Calculated properties

antifluorite Na2O (under 5 GPa pressure) was studied in mBJ, where its theoretical band-gap energy equals 5.56 eV. As measured, AlSb (zincblende, F-43m) at ambient pressure has a bulk modulus of 58 GPa. Within PBEsol, AlSb [F-43m] (at 2 GPa) is found to have a bulk elastic modulus of 62 GPa.